magnesium gallium selenide (MgGa2Se4) in P-42m, tetragonal was studied in DFT-PBEsol, where its conduction-band effective mass equals 0.15 m_0.